DFT results

Crystal  Space group  System  Theory  Remark  E_vac − E_F [eV]
La₄N₂O  -  (112̄0) surface slab, about 9 Å thick (on the ordered crystal's own axes)  r²SCAN  -  2.56
hexagonal LaAuGe(112̄0) surface  #187  11.0 Å film  GGA-PBEsol  -  3.82
YbHg2  P6/mmm  (11-20) surface, 9.7 Å film  GAM  -  3.67
tetragonal MgTi₂Pt₂(101) surface  #127  9.6 Å film  HSE  -  3.66
tetragonal BaMgAg₂In(100) surface  #119  9.0 Å film  r²SCAN  -  3.22
Ti₃In₂  -  (101̄1) surface slab, about 8 Å thick ({411} on the underlying cubic axes), with Al for the outermost In  MGGAC  doubtful  4.24
Ca2Cu3O5  Cmmm  (100) surface, 3.8 Å film  HSE  -  4.73
tetragonal Ba₂IrAuGe(110) surface  #129  4.3 Å film  HSE  -  2.90
Zr2InAl  P4/mmm  (110) surface, 4.3 Å film  r²SCAN  -  3.68
Ni₂AuGa  -  (100) surface slab, about 9 Å thick (on the ordered crystal's own axes), with Co for the outermost Ni  r²SCAN  doubtful  4.23
rhombohedral Ti₂In₂N(112̄0) surface  #166  7.8 Å film  r²SCAN  -  3.67
orthorhombic ScZnSn(001) surface  #62  12.3 Å film  HSEsol  -  4.37